L12 CoPt₃ by BEEF-vdW => DOS within ~0.4 eV of EF 1.251 states/eV per atom, spin polarisation in the vicinity of the Fermi level -43.36 %, maximum spin magnetic moment on a single atom 1.911 μ_B [expt.: ordered moment = 1.64 μB (L1_2 ordered, for Co, bulk, chemically ordered, polarized neutron scattering)]